{"formula": "bare TiN(100) surface", "case": "C atom (in CH3AlCl; bonded to 3 H and Al) of the adsorbed product of the step AlMe2Cl → AlMeCl* + Me*, surface coverage 0.86 nm⁻²", "xc": "RPBE ΔSCF on r2SCAN+rVV10 geometries", "remark": "not checked against measurements; the program warned about the relaxation's electronic state; the product may have lower forms", "C 1s CLS (reference: C bonded to 3 H and Al in AlMe2Cl gas, WF of the adsorbate-free surface added) [eV]": -3.05}
{"formula": "third transition state in the aqueous cleavage of the Si-C bond of SiF3-CH=CH2 (a cluster model of a low-k film, as made or after a plasma) by F⁻", "case": "3 further explicit waters, etchant at 1 mol/L, associative path; at this point: Si-C breaks and H transfer", "xc": "ωB97M-V/SMD//B3LYP-D4", "Wiberg bond order (WBO) of the silicon–carbon bond to the leaving group": 0.37, "q_IAO(central Si) [e]": 1.96, "IAO-derived partial atomic charge on the C being displaced [e]": -0.59}
{"formula": "cubic Al2Au", "sg": "No. 225", "case": "free-standing 1.49 nm thick (110) film, 7-layer slab", "xc": "PBEsol on rescaled r2SCAN geometries", "remark": "not checked against measurements", "energy per atom relative to the bulk crystal at 0 K [eV/atom]": 0.202, "effective surface energy γ_eff at 0 K (excess energy per nominal area) [J/m^2]": 1.34}
{"formula": "V_O defect in the interface region of Al2O3 on In0.5Ga0.5As(110)", "case": "0.8 Å into the amorphous Al2O3 from interface 2, the lower (110) face of In0.5Ga0.5As against Al2O3, at a site bonded to 2 Al + 1 Ga", "xc": "HISS", "remark": "one site in one model; one charge is only metastable; includes a wider rearrangement of the stack; not converged with the cell's size; the same calculation in HSE06 missed its lab check", "thermodynamic charge transition level ε(-1/-2) referenced to the In0.5Ga0.5As valence band maximum [eV]": 1.32}
{"formula": "bare α-Al2O3 (0001) substrate", "case": "Cl atom (bonded to Al of the surface; one of 2 alike) of reacted SiCl2 (split into Si (on O) and 2 × Cl (on Al)), surface coverage 0.73 nm⁻²", "xc": "r2SCAN ΔSCF on r2SCAN+rVV10 geometries", "remark": "not checked against measurements; other products may be lower", "ΔBE(Cl 2p3/2) vs. Cl bonded to Si in SiCl2(g) [eV]": -3.20, "initial-state contribution to the Cl 2p3/2 core-level shift relative to Cl bonded to Si in gas-phase SiCl2 [eV]": -2.56, "final-state effect on the Cl 2p3/2 core-electron binding energy shift from Cl bonded to Si in gaseous SiCl2 [eV]": -0.64}
{"formula": "HfO2 (amorphous, 6.7 surface F per nm²)", "case": "surface Hf atom (bonded to 5 O and F, and to Cl of the adsorbate; 3.2 Å below the adsorbate-free surface's top heavy atom) beside reacted HCl (split into Cl (on Hf) and H (on O)), surface coverage 0.84 nm⁻²", "xc": "r2SCAN ΔSCF on r2SCAN+rVV10 geometries", "remark": "its lab check passed, but had no case like this; one small patch, and a learned potential made the glass; the surface is metastable, as it has a lower form; its calibration, in a metal, may not carry over; other products may be lower; less sure for a transition metal in a compound", "Hf 4f7/2 core-level binding energy (CLBE, from the surface's pre-adsorption vacuum level, aligned to one measured peak) [eV]": 22.40}
{"formula": "the reaction 5 TiCl4(g) + 32 SiHCl3(g) → Ti5Si3(s) + 29 SiCl4(g) + 16 H2(g)", "xc": "optB88-vdW//rev-vdW-DF2", "remark": "this method missed its lab check, putting depositions too far uphill", "reaction energy from total electronic energies [eV]": 4.44, "Gibbs free energy change at 200 °C for gaseous reactants and products each at 1 bar [eV]": 2.69, "Gibbs free energy change at 300 °C for gaseous reactants and products each at 1 bar [eV]": 2.44, "Gibbs free energy change at 400 °C for gaseous reactants and products each at 1 bar [eV]": 2.18}
{"formula": "bare InP(110) surface", "case": "etch step *InF + HF(g) → *InF-F + H (on 1 P), where F is shared with In (HF splitting its H-F bond; once the site has reacted with 1 HF), 1.47 nm² surface cell", "xc": "rev-vdW-DF2//r2SCAN+rVV10", "remark": "not checked against measurements; a barrierless path may exist; a higher saddle may lie on the way; a lower path may exist", "intrinsic activation energy (relative to the adsorbed reactant) [eV]": 0.65, "transition-state energy relative to the separated reactants [eV]": -0.41, "barrier for the reverse step, starting from an intermediate [eV]": 0.34}
{"formula": "α-GaN", "case": "H in an interstitial position neighboring an As-on-N substitution, Q = 0, S = 1/2, point group ~Cs", "xc": "DD-PBE0 on HSE06 geometries", "remark": "this charge is never the stable one", "net spin magnetization summed over all As sites [electrons]": 0.01, "net spin magnetization summed over all Ga sites [electrons]": 0.33, "net spin magnetization summed over all H sites [electrons]": 0.23, "net spin magnetization summed over all N sites [electrons]": 0.43}
{"formula": "the gas-phase ligand exchange WOF4 + TiCl4 → WOClF3 + TiCl3F", "xc": "PW6B95-D3(BJ)//ωB97X-D3(BJ)", "remark": "not checked against measurements", "reaction enthalpy ΔHr (298 K) [kJ mol⁻¹]": 1.4}
{"formula": "ferroelectric Pca2_1 HfO2(111) film sandwiched between Ru(0001) electrodes under short-circuit conditions", "case": "6 cation planes thick, hcp Ru strained to fit the film, abrupt single-domain model, polarization counted from cubic fluorite, with 1/2 O added and 1/2 H added for each outermost cation at its top interface, polarized toward the top interface", "xc": "TASK on r2SCAN+rVV10 geometries", "remark": "not checked against measurements", "out-of-plane electric field in the film (negative when opposite to the polarization) [MV/cm]": 2.0}
{"formula": "polar orthorhombic (Pca21) HfO2 with Gd on 12.5% of the cation sites and compensating vacancies on 3.12% of the O sites", "case": "clamped to the polar phase's (001) plane at 0% biaxial strain, in its own lowest orientation, one quasi-random Hf28Gd4O62 cell", "xc": "LDA", "remark": "not checked against measurements", "ΔE relative to the polar Pca2_1 film [meV per formula unit]": 0.0}
{"formula": "bare In0.5Ga0.5As(110)", "case": "recoil ejection of In from the surface, kick 25° from the outward normal at a random open azimuth to the In atom, which has 3 In-As bonds to the surface and lies 0.71 Å below the highest atom, 1.46 nm² cell at 0 K, one trajectory after a recoil of 6.46 eV", "xc": "r2SCAN molecular dynamics", "potential energy change ΔV at 19.12 fs along the trajectory [eV]": 0.62, "potential energy change ΔV at 37.14 fs along the trajectory [eV]": 1.66, "potential energy change ΔV at 57.15 fs along the trajectory [eV]": 2.20, "potential energy change ΔV at 82.14 fs along the trajectory [eV]": 2.55, "potential energy change ΔV at 104.88 fs along the trajectory [eV]": 2.96, "potential energy change ΔV at 129.34 fs along the trajectory [eV]": 3.41}
{"formula": "clean (110) surface of molybdenum", "case": "band of the antisymmetric deformation of CH3 bonded to three Mo (the higher in wavenumber of 2 such; one mode per cell) at the reacting site after the step AlMe2(OiPr) → AlMe(OiPr)* + Me*, cell area 1.1 nm²", "xc": "rev-vdW-DF2", "remark": "not checked against measurements; the product may have lower forms", "IIR per cell (E ⊥ surface) [km/mol]": 0.0}
{"formula": "P on Si's site with added H near the interface of SiO2 on Si0.75Ge0.25(001) strained to Si", "case": "3.5 Å deep in Si0.75Ge0.25, measured from interface 1", "xc": "HISS", "remark": "one site in one model; the passivant doesn't stay bonded at the defect; not checked against measurements", "binding energy relative to an isolated H atom (positive if bound) with the Fermi level at the valence band maximum of Si0.75Ge0.25 [eV]": 1.14, "energy cost of removing the bound H as a free atom with EF at mid-gap of Si0.75Ge0.25 [eV]": 1.34, "Eb vs. free H atom (EF = Ec of Si0.75Ge0.25, > 0 if bound) [eV]": 1.93}
{"formula": "Zn-Si co-doped h-BN-like GaN (8.33% Zn, 8.33% Si of cation sites), constrained to be planar", "case": "wz (0001) in-plane lattice, ε∥ = -2%, 1 SQS, Ga40Zn4Si4N48", "xc": "r2SCAN+rVV10", "effective coordination number of gallium": 3.2, "average length of bonds to Ga [angstrom]": 1.837, "effective coordination number of zinc": 3.0, "average length of bonds to Zn [angstrom]": 1.872, "effective coordination number of silicon": 3.3, "average length of bonds to Si [angstrom]": 1.706}